1. the reaction CH2C* → CHC* + H* on Ru(10-15): r2SCAN+rVV10//rev-vdW-DF2 (remark: not checked against measurements) ΔE_rxn (species adsorbed separately) -0.56 eV
2. CC(O)CCO_ad → 2 CCO_ad on Mo(321): rev-vdW-DF2 (remark: not checked against measurements) ΔE_rxn (species adsorbed separately) -0.33 eV